Computed values

[M06-2X] tetragonal Ga2Al4P3As3 (P-4m2): calculated band gap = 3.88 eV
[HSE06] hexagonal gallium(III) nitride, +2.4% uniaxial deformation along [11-20]: calculated band gap = 3.10 eV [experimental value: unstrained GaN (hexagonal, P63mc): band gap 3.5 eV (0 K)]